When ThIrSi3 (I4mm) is calculated with r2SCAN, the mean atomic volume is 17.7 A^3/atom.